Calculated properties

[r2SCAN-D4//ωB97X-D3(BJ)] gas-phase dissociative ionization e⁻ + BMe2(OH2) → BMe2⁺ + H2O + 2 e⁻ (remark: not checked against measurements): 0 K thermochemical threshold energy = 6.34 eV